Relaxed structures from a DFT study of these cases:
- RuO4 adsorbed on a full inhibitor layer of octylphosphonic acid (bound by OctPO3H2 → PC8H18O3* + ½ H2; 5.4 per nm²) on bare Cu(111)
- the reaction [C8H17O3P]H* + RuO4 → [C8H17O3P]ORuO2(OH)* at a full inhibitor layer of octylphosphonic acid (bound by OctPO3H2 → PC8H18O3* + ½ H2; 5.4 per nm²) on bare Cu(111)
- the reaction RuO4 → RuO3* + O* at a full inhibitor layer of octylphosphonic acid (bound by OctPO3H2 → PC8H18O3* + ½ H2; 5.4 per nm²) on bare Cu(111)
- RuO4 adsorbed on a full inhibitor layer of octylphosphonic acid (bound by OctPO3H2 → PC8H18O3* + ½ H2; 5.4 per nm²), less one molecule per cell, on bare Cu(111)
- the reaction [C8H17O3P]H* + RuO4 → [C8H17O3P]RuO3(OH)* at a full inhibitor layer of octylphosphonic acid (bound by OctPO3H2 → PC8H18O3* + ½ H2; 5.4 per nm²), less one molecule per cell, on bare Cu(111)
- the reaction RuO4 → RuO4* (between the inhibitors) at a full inhibitor layer of octylphosphonic acid (bound by OctPO3H2 → PC8H18O3* + ½ H2; 5.4 per nm²), less one molecule per cell, on bare Cu(111)

They can include metastable forms and reference structures, such as a clean host or a free molecule. Learned potentials proposed many of the starting structures, and made any amorphous part.

A slab (C64Cu108H144O24P8), relaxed in r2SCAN+rVV10 with the first 54 atoms held:
348
Lattice="13.0813 0 0 -6.5407 11.3288 0 0 0 32.5" pbc="T T F"
Cu 2.907 0 6
Cu 7.267 0 6
Cu 11.628 0 6
Cu 0.727 1.259 6
Cu 5.087 1.259 6
Cu 9.448 1.259 6
Cu -1.454 2.518 6
Cu 2.907 2.518 6
Cu 7.267 2.518 6
Cu 0.727 3.776 6
Cu 5.087 3.776 6
Cu 9.448 3.776 6
Cu -1.454 5.035 6
Cu 2.907 5.035 6
Cu 7.267 5.035 6
Cu -3.634 6.294 6
Cu 0.727 6.294 6
Cu 5.087 6.294 6
Cu -1.454 7.553 6
Cu 2.907 7.553 6
Cu 7.267 7.553 6
Cu -3.634 8.811 6
Cu 0.727 8.811 6
Cu 5.087 8.811 6
Cu -5.814 10.07 6
Cu -1.453 10.07 6
Cu 2.907 10.07 6
Cu 1.454 0 8.056
Cu 5.814 0 8.056
Cu 10.174 0 8.056
Cu -0.727 1.259 8.056
Cu 3.634 1.259 8.056
Cu 7.994 1.259 8.056
Cu 1.454 2.518 8.056
Cu 5.814 2.518 8.056
Cu 10.174 2.518 8.056
Cu -0.727 3.776 8.056
Cu 3.634 3.776 8.056
Cu 7.994 3.776 8.056
Cu -2.907 5.035 8.056
Cu 1.454 5.035 8.056
Cu 5.814 5.035 8.056
Cu -0.727 6.294 8.056
Cu 3.634 6.294 8.056
Cu 7.994 6.294 8.056
Cu -2.907 7.553 8.056
Cu 1.454 7.553 8.056
Cu 5.814 7.553 8.056
Cu -5.087 8.811 8.056
Cu -0.727 8.811 8.056
Cu 3.634 8.811 8.056
Cu -2.907 10.07 8.056
Cu 1.454 10.07 8.056
Cu 5.814 10.07 8.056
Cu 4.346 7.538 10.049
Cu 2.19 1.235 10.117
Cu 6.511 1.234 10.128
Cu 10.877 1.244 10.146
Cu -0.022 2.518 10.096
Cu 4.351 2.505 10.109
Cu 8.689 2.461 10.098
Cu 6.54 3.765 10.113
Cu 10.89 3.759 10.071
Cu -0.005 5.001 10.113
Cu 4.34 5.034 10.109
Cu 8.701 5.031 10.083
Cu -2.187 6.264 10.105
Cu 2.159 6.26 10.108
Cu 6.541 6.294 10.134
Cu 0.01 7.542 10.094
Cu 8.71 7.521 10.128
Cu -2.168 8.77 10.079
Cu 2.166 8.816 10.13
Cu 6.558 8.796 10.087
Cu 0.01 10.044 10.104
Cu -4.345 10.066 10.095
Cu 4.329 10.076 10.096
Cu -2.201 11.317 10.122
Cu 6.515 11.313 10.071
Cu 2.177 3.746 10.168
Cu 2.175 11.304 10.167
Cu 0.7 1.273 12.032
Cu 9.398 3.733 12.001
Cu 5.084 8.803 11.999
Cu 7.208 2.508 12.144
Cu 11.577 2.5 12.133
Cu 5.045 3.797 12.088
Cu -1.488 4.966 12.113
Cu 7.262 5.031 12.138
Cu 0.707 6.257 12.11
Cu 5.086 6.334 12.086
Cu -1.453 7.526 12.106
Cu 2.89 7.531 12.06
Cu -3.552 8.767 12.069
Cu -1.454 10.032 12.072
Cu 7.256 10.088 12.054
Cu 0.675 11.268 12.139
Cu 5.099 11.31 12.148
Cu 5.065 1.227 12.165
Cu 9.422 1.225 12.218
Cu 2.89 2.509 12.205
Cu 0.726 3.735 12.2
Cu 2.87 5.034 12.2
Cu 9.462 6.239 12.159
Cu 7.291 7.595 12.218
Cu 0.727 8.779 12.204
Cu 2.917 10.009 12.243
Cu -3.635 11.278 12.239
O 3.763 1.48 13.77
O -0.65 6.605 13.778
O -4.828 10.51 13.793
O -1.764 3.267 14.018
O 4.876 6.812 14.009
O 7.025 2.309 14.108
O 7.359 5.079 14.13
O 5.335 11.026 14.107
O 9.299 1.184 14.23
O 0.715 3.663 14.179
O 2.824 5.319 14.237
O -3.427 6.101 14.231
O 7.362 8.133 14.176
O 3.185 9.684 14.222
O 0.589 8.719 14.266
O 0.547 11.224 14.319
H -3.347 7.626 14.46
O -3.317 8.637 14.477
H 6.072 4.639 14.568
P -4.785 9.232 14.648
H 0.765 10.274 14.563
P 7.881 1.213 14.749
H 10.05 3.541 14.744
O 5.076 4.414 14.721
H 12.385 0.9 14.772
P 4.188 5.696 14.796
H 5.281 8.115 14.846
P -0.503 3.143 14.905
P 0.013 7.454 14.887
P 8.632 5.229 14.955
H 1.693 6.024 14.988
P 4.427 10.123 14.966
H 5.72 2.364 15.113
P 3.955 1.137 15.293
O 9.253 3.845 15.31
O -0.339 1.66 15.362
O 5.221 8.877 15.486
O 1.094 6.575 15.594
O -2.334 11.028 15.558
O 5.121 2.055 15.834
H 1.681 1.281 15.988
H 2.465 2.849 15.967
H -1.523 8.844 16.037
H -1.268 4.966 16.18
H -1.946 7.141 16.162
C -1.114 7.848 16.234
H -5.802 10.622 16.169
C 2.598 1.8 16.254
H 7.539 6.764 16.313
C -5.041 9.85 16.321
H 10.194 0.524 16.382
C -0.776 4.025 16.449
H 3.509 7.241 16.379
C 7.797 1.429 16.544
C 8.188 5.917 16.539
C 4.046 6.292 16.478
H -4.096 10.371 16.506
C 4.225 10.945 16.539
H 7.331 2.409 16.632
H 5.06 6.555 16.798
H 5.233 11.276 16.81
H 6.108 0.114 16.941
H 8.813 1.568 16.914
H 0.206 4.294 16.851
H 10.547 2.915 17.029
H 9.105 6.318 16.986
H 6.598 4.544 17.088
H 2.381 5.104 17.163
H 6.743 8.429 17.29
C 7.018 0.456 17.439
H 2.689 9.664 17.37
C -1.596 3.247 17.479
C 7.516 4.959 17.524
C 3.359 5.43 17.53
C 7.651 8.993 17.516
C -0.485 7.767 17.624
H 8.18 4.113 17.721
H 3.944 4.525 17.729
H 0.36 8.463 17.691
C 3.665 10.076 17.655
H 1.081 10.9 17.66
C 2.89 1.657 17.751
H -1.05 2.345 17.765
H -0.07 6.768 17.79
H -4.64 8.277 17.754
H 4.322 9.214 17.81
H 3.146 0.613 17.97
H 3.777 2.243 18.014
H 0.832 1.504 18.336
H 1.478 3.13 18.443
H -2.47 4.966 18.445
H 6.061 2.067 18.458
H 2.64 7.175 18.543
H 6.716 10.679 18.478
C 1.72 2.076 18.628
H 6.552 6.537 18.622
H -1.865 9.113 18.588
C 6.671 1.197 18.73
C -1.904 4.066 18.724
H -2.349 7.423 18.654
C -1.482 8.094 18.73
C -5.68 9.865 18.745
H 9.488 0.442 18.766
C 7.195 5.674 18.83
C 3.178 6.254 18.802
C 3.548 10.872 18.943
H -4.74 10.346 19.042
H 7.594 1.606 19.167
H -0.965 4.425 19.168
H 8.127 6.094 19.236
H 4.164 6.574 19.166
H 4.544 11.236 19.229
H 4.985 0.04 19.407
H 9.432 2.964 19.351
H 5.576 4.43 19.52
H 1.42 5.295 19.578
H 5.863 8.655 19.635
C 5.942 0.402 19.803
C 10.396 3.281 19.773
H 1.962 9.7 19.778
C 6.535 4.812 19.895
C 2.431 5.553 19.925
C 6.824 9.099 19.927
H 10.937 2.359 20.015
C 1.979 1.871 20.114
H 7.153 3.929 20.097
C -0.832 7.97 20.103
H 0.114 8.523 20.071
C 2.941 10.088 20.091
H -0.018 10.839 20.073
H 2.922 4.601 20.164
H 7.481 8.258 20.178
H 2.223 0.816 20.297
H -0.559 6.921 20.283
H 3.557 9.206 20.308
H 2.87 2.437 20.416
H -0.087 1.713 20.672
H 5.133 2.147 20.759
H 0.566 3.332 20.818
H 9.609 4.998 20.787
H -3.474 7.408 20.857
H 1.886 7.378 20.917
H 6.016 10.835 20.919
C 5.697 1.251 21.048
C 0.802 2.274 20.989
C 10.165 4.087 21.04
H 5.727 6.496 20.958
H -2.071 9.475 20.995
H 8.735 0.5 21.097
C 6.308 5.593 21.183
C 2.329 6.411 21.179
C 6.628 9.959 21.167
C -1.664 8.496 21.267
C 2.772 10.93 21.346
H 6.663 1.619 21.421
H -1.941 4.426 21.418
H 3.339 6.633 21.549
H -5.479 10.354 21.481
H 7.278 5.952 21.556
C -2.802 7.588 21.706
H 3.756 11.288 21.679
H 3.997 0.18 21.826
H 8.433 3.065 21.818
H 4.625 4.473 21.919
H 0.512 5.527 21.914
H -2.393 6.612 21.987
H 4.977 8.894 22.049
H -1.001 8.669 22.122
H 1.11 9.827 22.136
C 4.968 0.546 22.184
C 9.437 3.354 22.157
C 5.605 4.812 22.283
C 1.512 5.776 22.295
C 5.991 9.211 22.33
H 9.958 2.418 22.387
C 1.037 2.042 22.474
H 6.172 3.902 22.51
H 6.551 8.289 22.519
C 2.088 10.19 22.482
H -1.006 10.987 22.488
H 1.252 0.98 22.646
H 1.967 4.821 22.588
H -3.944 9.16 22.638
H 2.665 9.292 22.737
H 1.938 2.583 22.79
C -3.606 8.145 22.88
H -1.035 1.93 23.021
H 8.569 7.545 23.011
H 4.19 2.328 23.09
H -0.341 3.53 23.172
H 8.793 5.126 23.19
H 0.893 7.612 23.212
C -0.135 2.468 23.345
H 4.886 6.556 23.309
C 4.741 1.434 23.398
C 9.322 4.194 23.424
H 5.394 10.967 23.418
H 7.873 0.618 23.454
C 1.365 6.672 23.518
C 5.415 5.629 23.556
C 5.928 10.029 23.612
H 10.329 4.491 23.744
C 1.893 11.044 23.726
H 5.71 1.792 23.769
H 6.398 5.937 23.933
H 2.362 6.942 23.889
H 6.947 10.316 23.899
H 9.411 0.063 24.081
H -1.928 8.765 24.126
H 3.027 0.356 24.174
C -2.835 8.16 24.194
H 7.605 3.176 24.272
H 3.669 4.576 24.297
H -0.443 5.758 24.282
C 3.995 0.729 24.522
H -2.537 7.147 24.478
H 4.244 8.988 24.499
H 0.193 9.951 24.506
C 8.616 3.475 24.564
C 4.657 4.888 24.649
C 0.555 6.033 24.635
C 0.104 2.224 24.828
H 9.156 2.568 24.849
C 5.262 9.287 24.763
C 1.171 10.306 24.844
H -1.978 11.202 24.895
H 0.234 1.159 25.034
H 5.192 3.989 24.963
H 1.036 5.123 25
H 5.816 8.378 25.014
H -3.44 8.571 25.005
H 1.011 2.733 25.164
H 1.74 9.431 25.17
H 3.808 1.399 25.364
H -0.727 2.586 25.437
H 8.531 4.108 25.45
H 4.511 5.517 25.53
H 0.432 6.711 25.482
H 5.205 9.904 25.662
H 1.009 10.945 25.714

A slab (C64Cu108H144O28P8Ru, net moment 1.1 μB), relaxed in r2SCAN+rVV10 with the first 54 atoms held:
353
Lattice="13.0813 0 0 -6.5407 11.3288 0 0 0 35" pbc="T T F"
Cu 2.907 0 6
Cu 7.267 0 6
Cu 11.628 0 6
Cu 0.727 1.259 6
Cu 5.087 1.259 6
Cu 9.448 1.259 6
Cu -1.454 2.518 6
Cu 2.907 2.518 6
Cu 7.267 2.518 6
Cu 0.727 3.776 6
Cu 5.087 3.776 6
Cu 9.448 3.776 6
Cu -1.454 5.035 6
Cu 2.907 5.035 6
Cu 7.267 5.035 6
Cu -3.634 6.294 6
Cu 0.727 6.294 6
Cu 5.087 6.294 6
Cu -1.454 7.553 6
Cu 2.907 7.553 6
Cu 7.267 7.553 6
Cu -3.634 8.811 6
Cu 0.727 8.811 6
Cu 5.087 8.811 6
Cu -5.814 10.07 6
Cu -1.453 10.07 6
Cu 2.907 10.07 6
Cu 1.454 0 8.055
Cu 5.814 0 8.055
Cu 10.174 0 8.055
Cu -0.727 1.259 8.055
Cu 3.634 1.259 8.055
Cu 7.994 1.259 8.055
Cu 1.454 2.518 8.055
Cu 5.814 2.518 8.055
Cu 10.174 2.518 8.055
Cu -0.727 3.776 8.055
Cu 3.634 3.776 8.055
Cu 7.994 3.776 8.055
Cu -2.907 5.035 8.055
Cu 1.454 5.035 8.055
Cu 5.814 5.035 8.055
Cu -0.727 6.294 8.055
Cu 3.634 6.294 8.055
Cu 7.994 6.294 8.055
Cu -2.907 7.553 8.055
Cu 1.454 7.553 8.055
Cu 5.814 7.553 8.055
Cu -5.087 8.811 8.055
Cu -0.727 8.811 8.055
Cu 3.634 8.811 8.055
Cu -2.907 10.07 8.055
Cu 1.454 10.07 8.055
Cu 5.814 10.07 8.055
Cu 4.38 0 10.046
Cu -2.168 8.719 10.032
Cu -4.396 10.041 10.048
Cu 2.167 1.284 10.113
Cu 6.533 1.256 10.11
Cu -0.029 2.528 10.099
Cu 4.355 2.52 10.097
Cu 8.693 2.465 10.135
Cu 2.178 3.789 10.137
Cu 6.564 3.764 10.138
Cu 10.889 3.758 10.094
Cu -0.017 5.016 10.094
Cu 8.7 5.029 10.106
Cu 4.347 5.051 10.119
Cu -2.204 6.256 10.12
Cu 2.17 6.268 10.112
Cu -0.003 7.544 10.106
Cu 4.365 7.536 10.063
Cu 2.18 8.812 10.12
Cu 6.557 8.785 10.102
Cu 0.034 10.042 10.054
Cu 4.342 10.073 10.095
Cu 6.503 11.323 10.095
Cu 10.88 1.254 10.17
Cu 6.541 6.278 10.178
Cu 8.694 7.51 10.151
Cu 2.2 11.319 10.17
O -3.321 10.696 11.613
Cu 9.407 3.751 12.044
Cu 5.085 8.807 12.015
Cu -1.38 9.935 11.973
Cu 0.665 1.304 12.055
Cu 5.044 1.33 12.13
Cu 0.73 3.771 12.131
Cu 5.088 3.81 12.077
Cu -1.494 4.992 12.126
Cu 0.762 6.269 12.082
Cu -1.477 7.507 12.137
Cu 2.923 7.541 12.069
Cu -3.663 8.731 12.116
Cu 7.225 10.093 12.095
Cu 0.745 11.27 12.106
Cu 7.222 2.499 12.241
Cu 11.557 2.527 12.178
Cu 2.929 2.619 12.154
Cu 7.269 5.017 12.226
Cu 5.092 6.327 12.157
Cu 9.43 6.253 12.216
Cu 0.773 8.745 12.191
Cu 2.911 10.014 12.22
Cu 5.072 11.31 12.176
Cu 9.41 1.245 12.29
Cu 2.918 5.068 12.252
Cu 7.249 7.58 12.298
Cu 2.765 0.451 13.073
O -0.794 11.265 13.331
O -2.225 8.825 13.531
O -0.507 6.284 13.701
O -4.965 10.259 13.853
O -1.63 3.059 14.146
O 0.806 3.723 14.071
O 4.893 6.723 14.104
O 3.143 2.062 14.165
O 6.974 2.149 14.243
O 7.53 4.888 14.237
O 5.171 10.974 14.167
O 9.366 1.4 14.319
O 2.966 5.123 14.341
O -3.441 6.237 14.264
O 7.171 8.018 14.301
O 2.971 9.742 14.264
O 0.27 8.598 14.375
H 12.567 0.74 14.658
Ru -1.283 9.992 14.73
P -0.254 2.96 14.816
H 6.227 4.588 14.759
H 1.731 10.503 14.782
O 0.166 1.449 14.935
H 10.245 3.629 14.92
P 4.279 5.604 14.946
H 1.883 5.904 14.9
P -0.002 7.149 14.87
H -3.523 7.758 14.926
H 5.071 8.057 14.859
P -5.127 9.161 14.918
P 8.025 1.34 15.015
O 5.25 4.396 15.027
P 4.241 10.11 15.027
H 5.759 2.104 15.108
P 8.75 5.294 15.066
O -2.863 11.221 15.221
O 1.071 11.154 15.177
P 3.692 1.407 15.44
O 1.298 6.552 15.457
O -3.793 8.539 15.481
O 4.962 8.82 15.51
O 9.572 4.053 15.551
O 5.084 1.921 15.858
H -1.914 7.819 16.147
H -1.644 6.107 16.19
H 6.668 10.69 16.245
H 7.475 6.778 16.343
C -1.138 7.072 16.261
H -0.745 4.619 16.355
O -1.035 9.865 16.404
C -5.592 10.008 16.432
H 9.885 0.435 16.492
C -0.35 3.613 16.48
H 3.468 7.188 16.463
H 1.661 1.474 16.606
C 8.213 6.024 16.622
C 4.053 6.276 16.598
H -4.697 10.626 16.564
C 4.005 10.914 16.616
C 7.924 1.886 16.744
H 7.36 2.816 16.712
H 2.56 2.978 16.657
C 2.65 1.896 16.793
H 0.671 3.739 16.843
H 11.521 0.018 16.86
H 5.054 6.6 16.91
H 10.93 2.567 17.045
H 9.079 6.566 17.016
H 8.918 2.157 17.106
H 6.292 0.567 17.276
H 6.741 4.611 17.346
H 2.419 5.107 17.374
C -1.197 2.853 17.494
H 0.296 8.067 17.527
C -0.445 7.266 17.611
H 6.349 8.602 17.59
H 2.543 9.637 17.568
C 7.232 0.907 17.702
C 7.654 5.102 17.705
C 3.414 5.433 17.696
C 7.275 9.177 17.685
H 7.832 0.006 17.827
H -0.692 1.925 17.783
H 8.092 8.461 17.794
C 3.549 10.024 17.769
H 8.374 4.312 17.932
H 4.008 4.533 17.895
H 0.107 6.358 17.881
H 4.205 9.154 17.854
C 3.117 1.584 18.209
H 3.298 0.508 18.322
H 4.072 2.081 18.41
H -1.979 4.627 18.4
H -1.942 8.564 18.426
C -1.451 3.719 18.722
H 2.707 7.182 18.716
C -1.421 7.644 18.72
H 6.639 6.686 18.756
H -2.186 6.864 18.833
H 6.529 10.88 18.774
H 9.525 0.403 18.95
H 1.108 1.548 18.946
H 6.333 2.447 18.884
C 7.217 10.042 18.938
C 6.96 1.562 19.047
H 1.863 3.123 19.014
C 7.336 5.872 18.982
C 3.277 6.278 18.964
H -0.489 4.058 19.131
H -4.879 10.491 19.114
C 3.563 10.811 19.074
C 2.049 2.056 19.188
H 8.254 6.358 19.342
H 4.273 6.624 19.273
H 4.587 11.136 19.286
H 9.867 2.708 19.422
H 7.895 1.942 19.483
H 5.325 0.298 19.658
H 5.813 4.558 19.748
C 10.83 3.044 19.825
H 1.591 5.269 19.833
H 0.18 8.509 19.824
C -0.684 7.866 20.035
H 5.813 8.789 19.964
H 2.021 9.662 20.021
C 6.277 0.658 20.068
C 6.752 5.012 20.094
C 2.601 5.579 20.135
H 11.35 2.139 20.162
C 6.781 9.265 20.17
H 0.346 11.092 20.244
H 7.428 4.176 20.311
C 3.019 10.046 20.266
H 3.143 4.657 20.384
H -0.273 6.91 20.388
H 7.486 8.445 20.351
H 3.638 9.161 20.461
C 2.344 1.839 20.661
H 10.04 4.856 20.663
H 2.558 0.777 20.841
H -1.925 9.454 20.785
H -3.351 7.434 20.892
H 3.25 2.385 20.952
C 10.592 3.971 21.008
H 5.841 6.653 21.146
H 1.999 7.401 21.101
C -1.503 8.507 21.147
H 0.275 1.736 21.212
H 5.44 2.289 21.178
H 6.021 10.975 21.231
H 8.89 0.479 21.292
H 0.963 3.34 21.33
C 6.034 1.39 21.382
H -1.52 4.343 21.369
C 6.49 5.798 21.371
C 2.5 6.465 21.371
C 6.666 10.109 21.429
C 1.173 2.282 21.527
C 2.932 10.906 21.519
H 7.436 6.229 21.726
H 3.509 6.746 21.7
C -2.624 7.63 21.69
H -5.431 10.519 21.685
H 6.995 1.759 21.767
H 8.86 2.985 21.825
H 3.933 11.26 21.794
H -2.209 6.656 21.973
H -0.826 8.772 21.967
H 4.396 0.185 22.1
H 4.893 4.581 22.146
C 9.845 3.329 22.167
H 0.748 5.527 22.196
H 5.111 8.961 22.367
H 1.316 9.809 22.403
C 5.348 0.581 22.474
H 10.379 2.428 22.492
C 5.861 4.975 22.487
C 1.753 5.818 22.53
C 6.115 9.331 22.615
H 6.484 4.097 22.695
H -3.677 9.247 22.652
C 2.305 10.186 22.7
H -0.582 11.034 22.728
H 2.257 4.886 22.819
H 6.729 8.439 22.78
C -3.344 8.23 22.896
H 2.898 9.297 22.947
C 1.377 2.075 23.018
H 9.086 5.14 23.043
H -4.253 7.653 23.096
H 1.596 1.017 23.211
H 4.505 2.29 23.449
H 2.263 2.63 23.353
C 9.665 4.264 23.357
H -0.711 1.959 23.495
H 5.072 6.67 23.541
H 1.095 7.64 23.451
H 8.12 0.626 23.674
C 5.089 1.406 23.727
H -0.03 3.563 23.655
H -2.433 4.644 23.662
C 1.624 6.727 23.746
H 5.468 11.052 23.725
C 0.173 2.503 23.845
C 5.655 5.771 23.769
C 6.051 10.141 23.901
C 2.156 11.06 23.937
H -1.585 8.847 24.026
H 6.043 1.789 24.11
H 6.629 6.129 24.126
H 2.624 7.046 24.065
H 9.686 0.092 24.246
C -2.492 8.253 24.159
H -6.019 10.475 24.163
H 8.001 3.212 24.266
H -2.187 7.239 24.435
H 3.429 0.219 24.459
C 8.987 3.595 24.544
H 3.984 4.624 24.537
H -0.109 5.766 24.624
C 4.37 0.638 24.826
H 4.444 9.015 24.823
H 0.502 9.96 24.801
H 9.576 2.746 24.903
C 4.963 4.981 24.87
C 0.9 6.074 24.913
H -3.038 8.68 25.003
C 5.451 9.365 25.066
C 1.487 10.335 25.095
H 5.55 4.106 25.158
H -1.562 11.137 25.191
C 0.362 2.271 25.337
H 1.43 5.181 25.255
H 6.055 8.484 25.302
H 8.852 4.288 25.377
H 2.078 9.473 25.415
H 0.499 1.208 25.552
H 4.136 1.281 25.678
H 1.249 2.794 25.705
H 4.807 5.59 25.763
H 0.808 6.756 25.76
H -0.496 2.623 25.914
H 5.382 9.977 25.967
H 1.35 10.988 25.959
